Ge2Si (P63/mmc) | WC (remark: doubtful: it includes the strain energy of another functional's geometry) | formation energy 0.37 eV/atom
Li$_{3}$Ge (Fm$\bar{3}$m) | SCAN+rVV10 | formation energy -0.36 eV/atom
Pb$_{2}$CdBi$_{2}$ (I4/mmm) | DFT-HSE06 (remark: doubtful: it relaxed to a cell whose proportions differ from the given one's by over 8%) | formation energy 0.18 eV/atom
Cs4Ag2PAs (Amm2) | DFT-PBEsol | formation energy -0.35 eV/atom
Y2ScAlN4 (C2/m) | DFT-r2SCAN | formation energy -1.74 eV/atom
K$_{3}$InH$_{2}$F$_{4}$ (C2/m) | DFT-PBEsol | formation energy -1.91 eV/atom
Ga$_{4}$Al$_{3}$P$_{3}$Sb$_{4}$ (R3m) | SCAN+rVV10 (remark: doubtful: it includes the strain energy of another functional's geometry) | formation energy -0.23 eV/atom
VSeS (Pm) | PET-OMat-S (machine-learned potential) (remark: doubtful: it includes the strain energy of another functional's geometry) | formation energy -0.78 eV/atom
Ag7Al (Fm-3m) | r²SCAN+SOC | formation energy -0.02 eV/atom
NbNi$_{2}$ (I4/mmm) | DFT (LDA) | formation energy -0.28 eV/atom
PdTi$_{7}$Ge$_{4}$ (P$\bar{3}$m1) | DFT-PBEsol | formation energy -0.61 eV/atom
C$_{24}$H$_{10}$F$_{24}$N$_{10}$Co$_{2}$ (P$\bar{1}$) | vdW-DF-cx (remark: doubtful: it includes the strain energy of another functional's geometry) | formation energy -0.84 eV/atom
Sb$_{2}$AlP$_{2}$As (I4/mmm) | PBEsol+D3(BJ) | formation energy -0.05 eV/atom
Au$_{3}$Ga (Pnma) | optB88-vdW (remark: doubtful: it includes the strain energy of another functional's geometry) | formation energy -0.03 eV/atom
Mo$_{2}$WN (P6$_{3}$/mmc) | vdW-DF-cx (remark: doubtful: it includes the strain energy of another functional's geometry) | formation energy -0.17 eV/atom
C$_{6}$H$_{7}$NSe$_{3}$ (P2$_{1}$/m) | r²SCAN+D3(BJ) | formation energy 0.08 eV/atom
HfSSe (P2) | r²SCAN+D3(BJ) | formation energy -1.34 eV/atom
VNiPd (Pmmn) | DFT-r2SCAN | formation energy -0.22 eV/atom
Ni$_{3}$AuIn$_{5}$Sn$_{3}$ (Cm) | SevenNet-0 (machine-learned potential) | formation energy -0.20 eV/atom
HfV2C2 (R-3m) | RPA@r²SCAN | formation energy -0.60 eV/atom
MgNi$_{2}$Al (Fm$\bar{3}$m) | vdW-DF-cx | formation energy -0.41 eV/atom
RbKAgSb (P$\bar{6}$m2) | DFT-PBEsol | formation energy -0.27 eV/atom
V$_{2}$Sn (Cmcm) | DFT-HSE06 (remark: doubtful: it includes the strain energy of another functional's geometry) | formation energy -0.09 eV/atom
Ba2CdAs2 (Ibam) | MS0 (remark: doubtful: it includes the strain energy of another functional's geometry) | formation energy -1.01 eV/atom
B7N5P2 (R3m) | BEEF-vdW (remark: doubtful: it includes the strain energy of another functional's geometry) | formation energy -0.50 eV/atom
In$_{6}$AlAs$_{5}$Sb$_{2}$ (R3m) | PET-OMAD-S (machine-learned potential) | formation energy -0.15 eV/atom
Nb$_{4}$Mn (I4/m) | DFT-HSE06 | formation energy 0.30 eV/atom
C$_{7}$H$_{5}$ClO$_{2}$ (P2$_{1}$) | r²SCAN+rVV10 | formation energy -0.27 eV/atom
Zr$_{4}$HfAlN$_{6}$ (C2/m) | vdW-DF-C09 (remark: doubtful: it includes the strain energy of another functional's geometry) | formation energy -1.72 eV/atom
SrMgPd$_{2}$Hg (I$\bar{4}$m2) | TM | formation energy -0.43 eV/atom
Ti$_{2}$MoNi (Fm$\bar{3}$m) | DFT-PBEsol | formation energy -0.29 eV/atom
ordered AlP$_{0.8}$As$_{0.2}$ (R$\bar{3}$m) | DFT-r2SCAN | formation energy -0.36 eV/atom